First-principles data

r2SCAN + Landauer transport run on Mg at the Σ7 (321)[-111] symmetric tilt grain boundary in fcc Rh, substituting for Rh, 1.23 solute atoms per nm² (remark: this method missed its lab check on pure metals' clean boundaries; may not be converged) finished: specific resistance added to the clean boundary's = 0.032 fΩ m², specific resistance = 0.535 fΩ m², mean electron reflection probability = 55.3 %, Landauer conductance per area = 1.033 ×10¹⁵ S/m²